First-principles data

Within r2SCAN+D3(BJ), a 2D sheet of rhombohedral ScHCl [R-3m] (1-layer-thick film) is found to have a cleavage energy of 0.28 J/m².